Calculated properties

Task: estimate the rev-vdW-DF2 result for the reaction SiIOH* → OH* + SiI* on Si-terminated hexagonal MoSi2(10-11) (remark: this method missed its lab check).
Answer: transition-state energy relative to the adsorbed reactant 0.21 eV

Q: What does LAK on r2SCAN geometries give for an In atom (neighbours O at 2.06, 2.08, 2.17, 2.19 and 2.24 Å; nearest metal In at 3.09 Å; 2.48 Å from the defect) at interstitial H (charge 0; as H on metal; nearest metals In at 2.0 Å, In at 2.2 Å, Ga at 2.3 Å, In at 2.5 Å and In at 3.3 Å) in amorphous In-Ga-Zn oxide (In:Ga:Zn = 4:2:3) (remark: a learned potential made the glass; the isotropic part lacks core polarization; this form is never the stable one in HSE06)?
A: The isotropic part of the ¹¹⁵In hyperfine tensor is -62.0 MHz, the smallest-magnitude principal value of the ¹¹⁵In hyperfine tensor is -59.9 MHz, the second-strongest principal hyperfine coupling to the indium-115 nucleus is -62.1 MHz and the largest-magnitude principal value of the ¹¹⁵In hyperfine tensor is -64.1 MHz.

Q: What does r2SCAN+rVV10 give for the etch step (*Si)2(*SiH)SiF + HF(g) + H2O(g) → (*Si)(*SiH)SiF2 + *SiH + H2O(g) (HF breaking the Si-Si back bond, with H2O as the proton's relay; biaxially strained by +2%) on silicon (100) surface in the 2×1 reconstruction with one hydrogen atom at each end of every dimer (A_cell = 1.23 nm²)?
A: The zero-point energy correction to the co-adsorption energy of the two reactant molecules is 0.17 eV and the ΔE_ZPE (separated reactants → separated products) is 0.03 eV.

Task: estimate the ωB97M-V/SMD//B3LYP-D4 result for the aqueous HO2⁻ etch step that breaks the Zr-O bond of the ZrO2 model cluster Zr(OH)3-OZr(OH)3 but not the etchant's O-O bond (3 additional explicit H₂O, etchant at 1 mol L⁻¹, path starting with binding of the new group at the metal center) (remark: this method missed its lab check; the change with temperature is unreliable; the metal has fewer neighbors than in many solids, so may react far more easily than its film; the metal may hold too few waters; ωB97M-V's barriers on metals are below measured ones; forms with a further bridge, which can be much lower, were left out).
Answer: effective activation Gibbs energy at 80 °C (maximum rise above the lowest preceding minimum, reactants included) 52.4 kJ mol⁻¹ and decadic logarithm of the Eyring–Polanyi rate per bond in s⁻¹ at 80 °C with etchant at 1 mol dm⁻³ 5.1

Q: What does HSE06 on r2SCAN geometries give for an O atom (bonded to 1 Ga and 2 Zn; to 1 In, 1 Ga and 1 Zn without the defect; 1.55 Å from the defect) at interstitial H (charge -1; as a hydroxyl; nearest metals Ga at 2.5 Å, Zn at 2.6 Å, Zn at 2.7 Å, In at 2.7 Å and Zn at 2.8 Å) in non-crystalline InGaZnO4 formed by cooling at 270 kelvin per picosecond (remark: such values missed their lab check; a learned potential made the glass; it may ionize in a larger cell; metals trap two of the electrons, and in HSE06 such forms are almost never as stable as charge +1; includes a lasting rearrangement of the glass)?
A: The ¹⁷O quadrupolar coupling constant C_Q is -4.51 MHz.

Task: estimate the r2SCAN + transition-state theory result for an interstitial H2 molecule in amorphous In-Ga-Zn oxide (In:Ga:Zn = 2:2:1) (void-adjacent site average) (remark: a learned potential made the glass; not checked against measurements).
Answer: log10 k for the minimum-barrier hop of H2 to a new site (k in s⁻¹), q = 0, at 100 °C 2.6, log10 k for the minimum-barrier hop of H2 to a new site (k in s⁻¹), q = 0, at 250 °C 5.5 and log10 k for the minimum-barrier hop of H2 to a new site (k in s⁻¹), q = 0, at 400 °C 7.0

Task: estimate the transition-state theory on r2SCAN+rVV10 result for Mo(CO)6 adsorbed on a full inhibitor layer of methanethiol (bound by MeSH → CH3S* + ½ H2; 7.8 per nm²) on pristine Mo(110) (A = 1.54 nm², P = 10 Pa) (remark: not checked against measurements; with estimated vibrations).
Answer: common logarithm of the fraction of sites occupied by the intact molecule at equilibrium at 250 °C, disregarding reactions -9.0

Q: What does ωB97M-V//r2SCAN+rVV10 give for the reaction CH3* + H* → CH4(g) (recombinative desorption) at two bonded surface atoms (Ga-CH3 and As-H) on GaAs (110) surface, otherwise clean (in-plane supercell area 1.35 nm²) (remark: r2SCAN+rVV10 missed its lab check on barriers; a higher saddle may lie on the way)?
A: The E_a is 1.81 eV and the E_a,rev (from adsorbed products) is 2.12 eV.

Q: What does LAK give for Li (Fm-3m) (remark: not checked against measurements)?
A: The resistivity–mean free path product, constant-λ approximation is 9.64 ×10⁻¹⁶ Ω m².

Q: What does PBE0-D3(BJ)//ωB97X-D3(BJ) give for the gas-phase dissociative electron attachment e⁻ + AlMe3(py) → AlMe2(py)⁻ + CH3 (py: pyridine) (remark: not checked against measurements; a ground state's spin is unsure)?
A: The minimum energy thermochemically required for the reaction at 0 K is 2.55 eV.

Q: What does HSE06 at r2SCAN's lattice give for C substituting for O complexed with N substituting for O (CO–NO) in alpha-quartz SiO2 (charge 0, C1 symmetry, local vibrational mode: the highest of 2, in a phonon gap) (remark: its lab check passed, but had no case like this)?
A: The harmonic frequency ω is 986 1/cm.

Q: What does B2GP-PLYP-D3(BJ)//ωB97X-D3(BJ) give for Co(CO)3 → Co(CO)2 + CO (gas phase) (remark: not checked against measurements; the double hybrid and the other functionals disagree; spin-contaminated)?
A: The bond strength (BDE, 0 K) is 0.31 eV.